Simulation summary

r2SCAN meta-GGA predicts that Th2N2ClF [P4/nmm, no. 129] (temperature: 300) has a four-phonon (4ph) share of scattering among the phonons responsible for heat transport at 300 K from the Peierls–Boltzmann equation in r2SCAN of 7 % and a phonon mean free path at which the normalized cumulative κL reaches 0.5 (BTE with r2SCAN, T = 300 K) of 8.7 nm.